When tetragonal LaYV₂O₈ in I4̄m2, No. 119 is calculated with SOGGA11-X, the mixing enthalpy with respect to I41/amd LaVO₄ and I41/amd YVO₄ is 20.07 meV/atom.